Crystal, Case, Theory, Remark, Result
splitting of the Si–N linkage of Si(OSiH3)2(NH2)-NHSiH3 (a molecular model of silicon oxynitride) by the H2F3⁻ anion in aqueous media, "3 added explicit waters, c(etchant) = 1 mol/L, along the associative path", r2SCAN-D4/SMD//B3LYP-D4, this method missed its lab check, "reactant-complex free energy at 25 °C, referenced to the free reactants 11.1 kJ mol⁻¹; Gibbs free energy of the first transition state (Si-F bond formation) relative to the separated reactants at 25 °C 17.7 kJ mol⁻¹; free-energy difference at 25 °C (first intermediate, an adduct, minus separated reactants) -37.5 kJ mol⁻¹; G_rel of intermediate 2 (adduct, 25 °C, reference: reactants at infinite separation) -14.5 kJ mol⁻¹; G_rel of the 3rd TS (Si-F bond-forming step, T = 25 °C, zero at separated reactants) 11.7 kJ mol⁻¹; Gibbs free energy of the third intermediate (adduct) relative to the separated reactants at 25 °C -67.4 kJ mol⁻¹"
W–N bond cleavage in WO2(OH)-NHWO2OH (a cluster model of an oxidized tungsten nitride surface) by OH⁻ in aqueous solution, "extra explicit H2O: 3, etchant: 1 mol/L, reaction type: hydrolysis", ωB97M-V/SMD//B3LYP-D4, "this method missed its lab check; includes the metal's uptake of water; the metal may hold too few waters; forms with a further bridge, which can be much lower, were left out", "reactant-complex free energy at 25 °C, referenced to the free reactants -117.8 kJ mol⁻¹; G(TS) − ΣG(isolated reactants) for W–N bond cleavage at 25 °C -103.3 kJ mol⁻¹; Gibbs free energy of the product complex relative to the separated reactants at 25 °C -180.3 kJ mol⁻¹"
bond-cleaving attack of F⁻ in water on the Ge–N bond of GeF3-NH2 (a model cluster for an oxidized Ge nitride surface), "3 added explicit waters, c(etchant) = 1 mol/L, along the associative path", DLPNO-CCSD(T)/CBS//B3LYP-D4 plus ωB97M-V/SMD solvation, this method missed its lab check, "reactant-complex free energy at 25 °C, referenced to the free reactants 25.6 kJ mol⁻¹; free-energy difference at 25 °C (first intermediate, an adduct, minus separated reactants) 2.4 kJ mol⁻¹; ΔG(separated reactants → TS2) at 25 °C with 2 H transfers in TS2 24.2 kJ mol⁻¹; G_rel of intermediate 2 (adduct, 25 °C, reference: reactants at infinite separation) -23.3 kJ mol⁻¹; Gibbs energy ΔG of transition state 3 (involving 2 hydrogen transfers) at 25 °C referenced to the reactants at infinite separation -5.5 kJ mol⁻¹; Gibbs free energy of the third intermediate (adduct) relative to the separated reactants at 25 °C -33.6 kJ mol⁻¹"
"breaking of the Ge-Si bond in a cluster model of SiGe, GeH2F-SiH3, on reaction with OH⁻ in the aqueous phase", "3 added explicit waters, c(etchant) = 1 mol/L, along the associative path", ωB97M-V/SMD//B3LYP-D4, this method missed its lab check, "reactant-complex free energy at 25 °C, referenced to the free reactants 30.5 kJ mol⁻¹; free-energy difference at 25 °C (first intermediate, an adduct, minus separated reactants) -9.7 kJ mol⁻¹; relative free energy of the bond-cleaved second intermediate bearing a new group on its center (25 °C, sum of isolated reactants set to zero) 74.1 kJ mol⁻¹; Gibbs free energy change ΔG from the free reactants to the 3rd intermediate (bond broken, central atom bearing a new group) at 25 °C 77.8 kJ mol⁻¹; G(TS4) − G(separated reactants) for H transfer at 25 °C 83.1 kJ mol⁻¹; Gibbs free energy of the product complex relative to the separated reactants at 25 °C -30.5 kJ mol⁻¹"